We ran DD-PBE0 on HSE06 geometries on a gold–bismuth defect pair (Au$_\text{Si}$–Bi$_\text{Si}$) in diamond cubic Si (Fd$\bar{3}$m) (charge +1, spin 3/2, about C3v symmetry, nucleus: Si with 3 Si at 2.34 Å and 1 Au at 2.41 Å, 2.41 Å from the atom with the most spin, mean of 3 alike) (remark: the ground state is unsure; the isotropic part lacks core polarization) and found that its ²⁹Si isotropic hyperfine coupling constant is -18.5 MHz and its ²⁹Si anisotropic HFCC A$_{aniso}$ (A∥ = A$_{iso}$ + 2A_aniso) is -9.95 MHz.